Calculated properties

wurtzite AlN in #186, Be-for-Al substitution, charge 0, spin 1/2, about C3v symmetry, nucleus: Al with 4 N at 1.89 to 1.91 Å, 4.97 Å from the atom with the most spin, mean of 3 alike | r2SCAN on HSE06 geometries | ²⁷Al C<sub>Q</sub>: 1.54 MHz | Voronoi spin population of the atom: 0.003 electrons
alpha-Al<sub>2</sub>O<sub>3</sub> in #167, defect pair of a Ge-for-Al substitution and a La-for-Al substitution, charge +2, spin 1/2, about C1 symmetry, nucleus: Al with 6 O at 1.78 to 2.24 Å, 2.24 Å from the atom with the most spin | r2SCAN on HSE06 geometries | ²⁷Al C<sub>Q</sub>: -8.11 MHz | Voronoi spin population of the atom: -0.004 electrons